At the harmonic transition-state theory on r2SCAN+rVV10//rev-vdW-DF2 level, NH₂NH(ads) → NHNH(ads) + H(ads) on the Ir(111) surface (remark: the same calculation in rev-vdW-DF2 missed its lab check on barriers) shows a log10 k_fwd (s⁻¹) at 200 °C of 3.2, a log10 k_fwd (s⁻¹) at 300 °C of 5.0, a log10 k_fwd (s⁻¹) at 400 °C of 6.3 and a log10(k_rev/s⁻¹) at 300 °C, per site at unit coverages of 5.3.